PBEsol gives Si_1 on Re(0001) (remark: not checked against measurements) an adsorption energy relative to the free atom (negative = bound) of -5.625 eV.
r2SCAN+rVV10 gives a single Zr adatom on Pt(111) (remark: this method missed its lab check on metal adatoms; the program warned about an electronic state) an adsorption energy relative to the free atom (negative = bound) of -8.061 eV.
PBEsol gives a single W adatom on graphene with its in-plane lattice constant expanded by 1.5% in both directions (remark: the same calculation in r2SCAN+rVV10 missed its lab check on metal adatoms; functionals disagree on its spin) an adsorption energy relative to the free atom (negative = bound) of -1.276 eV.
r2SCAN+rVV10 predicts that Ir_1 on Ag(100) (remark: this method missed its lab check on metal adatoms; functionals disagree on its spin) has an adsorption energy relative to the free atom (negative = bound) of -3.915 eV.